| formula | symmetry | system | method | remark | result |
|---|---|---|---|---|---|
| Si3C | Imm2 | B-for-Si substitution (site 1 of 3), with 1.85% boron | r2SCAN+D3(BJ)-ATM | - | density of states within about 0.4 eV of the Fermi level 0.096 states/eV per atom |
| Pt3IrSi4 | Pm | neutral Ir vacancy defect, supercell of 32 atoms | DFT (PBE) | - | density of states within about 0.4 eV of the Fermi level 0.219 states/eV per atom |
| α-tin | Fd-3m | P on a lattice site, 1 in every 32 substituted | r2SCAN meta-GGA | doubtful | density of states within about 0.4 eV of the Fermi level 0.128 states/eV per atom |
| In4NSb3 | Amm2 | Si-for-Sb substitution (site 2 of 2), with 8.33% silicon | DFT (PBE) | - | density of states within about 0.4 eV of the Fermi level 0.321 states/eV per atom |
| Ga3Nb | Fmmm | - | DFT (PBE) | - | density of states within about 0.4 eV of the Fermi level 0.210 states/eV per atom |
| Pt2LaSi2 | P4/nmm | Ge-for-Si substitution (4-fold site), with 25% germanium | DFT-LDA | - | density of states within about 0.4 eV of the Fermi level 0.517 states/eV per atom |
| Cu3InO2 | R-3m | - | PW91 | - | density of states within about 0.4 eV of the Fermi level 0.105 states/eV per atom |
| AlGaNAs | P2221 | - | r2SCAN meta-GGA | doubtful | density of states within about 0.4 eV of the Fermi level 0.084 states/eV per atom |
| RuTaN | P4/nmm | O-for-N substitution, 1 in every 8 substituted | DFT (PBE) | - | density of states within about 0.4 eV of the Fermi level 0.629 states/eV per atom |
| In3GaSb4 | R3m | - | LAK | - | density of states within about 0.4 eV of the Fermi level 0.053 states/eV per atom |
| GaSe | P63/mmc | (11-20) surface, 5.8 Å film | PBE+SOC | - | density of states within about 0.4 eV of the Fermi level 0.314 states/eV per atom |
| silicon-II | - | - | r2SCAN meta-GGA | - | density of states within about 0.4 eV of the Fermi level 0.368 states/eV per atom |
| NiFeB2 | Amm2 | Ag-for-Ni substitution, 1 in every 6 substituted | DFT (PBEsol) | - | density of states within about 0.4 eV of the Fermi level 0.454 states/eV per atom; spin polarisation near the Fermi level -10.42 %; net spin moment of the cell 6.699 μB; largest spin moment on one atom 1.138 μB |
| GeSi5C5Sn | P3m1 | B-for-C substitution (site 2 of 5), with 20% boron | r2SCAN+SOC | - | density of states within about 0.4 eV of the Fermi level 0.148 states/eV per atom |
| Nb4Ta2C3 | Cm | Hf-for-Ta substitution (site 2 of 2), 1 in every 6 substituted | DFT-LDA | - | density of states within about 0.4 eV of the Fermi level 0.471 states/eV per atom |
| ZrWS4 | - | sheet | DFT (PBEsol) | - | density of states within about 0.4 eV of the Fermi level 0.492 states/eV per atom; mean in-plane Young's modulus of the sheet 85.58 N/m |
| NbWSi4 | C2/m | Ga substituting for Si (next to 2 Nb, 5 Si and 3 W), 12.5% Ga | r2SCAN meta-GGA | - | density of states within about 0.4 eV of the Fermi level 0.284 states/eV per atom |
| RuO2 | P42/mnm | - | r2SCAN meta-GGA | - | density of states within about 0.4 eV of the Fermi level 0.566 states/eV per atom |
| Hf2TaNb2N5 | Imm2 | - | DFT (PBE) | - | density of states within about 0.4 eV of the Fermi level 0.375 states/eV per atom |
| Hf4WC5 | R-3m | Ti substituting for Hf (site 1 of 2), 1 in 12 | DFT (PBEsol) | - | density of states within about 0.4 eV of the Fermi level 0.205 states/eV per atom |
| WTaS3Se | P3m1 | neutral W vacancy, 24-atom cell | PBE+D3(BJ) | - | density of states within about 0.4 eV of the Fermi level 0.603 states/eV per atom |
| C49 titanium disilicide | - | Ge-for-Si substitution (12-fold site), with 25% germanium | SCAN | - | density of states within about 0.4 eV of the Fermi level 0.270 states/eV per atom |
| LaPdGa6 | P4/mmm | - | DFT (PBE) | - | density of states within about 0.4 eV of the Fermi level 0.330 states/eV per atom |
| Mo2TaN3 | R32 | - | rSCAN | - | density of states within about 0.4 eV of the Fermi level 0.491 states/eV per atom; energy of mixing from MoN and TaN in the P-6m2 structure -2.299 meV/atom |
| ordered Zr0.2Ti0.8N | Immm | O-for-N substitution (site 1 of 3), with 10% oxygen | DFT (PBE) | - | density of states within about 0.4 eV of the Fermi level 0.419 states/eV per atom |
| HfTaSe3Te | Pm | - | r2SCAN+D3(BJ) | - | density of states within about 0.4 eV of the Fermi level 0.399 states/eV per atom |
| Ti | Im-3m | - | optB88-vdW | - | density of states within about 0.4 eV of the Fermi level 2.243 states/eV per atom |
| CSi7 | P-4m2 | P-for-C substitution, 1 in every 4 substituted | GFN1-xTB (tight binding) | - | density of states within about 0.4 eV of the Fermi level 0.122 states/eV per atom |
| Hf4Sn3 | P6/mmm | - | DFT (PBE) | - | density of states within about 0.4 eV of the Fermi level 0.610 states/eV per atom |
| AlRh3 | P63/mmc | - | WC | - | density of states within about 0.4 eV of the Fermi level 0.985 states/eV per atom |
| WNbS2Se2 | P-6m2 | I-for-S substitution, 1 in every 8 substituted | PBE+D3(BJ) | - | density of states within about 0.4 eV of the Fermi level 0.412 states/eV per atom |
| ordered Ge0.5Si4.5C2 | Cm | neutral Si vacancy defect (site 5 of 9), supercell of 42 atoms | r2SCAN meta-GGA | - | density of states within about 0.4 eV of the Fermi level 0.152 states/eV per atom |